| crystal | space group | theory | remark | ΔE<sub>mix</sub> vs. Fm-3m PdAl<sub>2</sub> and Fm-3m PtAl<sub>2</sub> [meV atom⁻¹] |
|---|---|---|---|---|
| Al<sub>8</sub>PdPt<sub>3</sub> | Pm-3m | DFT-HSE06 | doubtful: it includes the strain energy of another functional's geometry | 0.317 |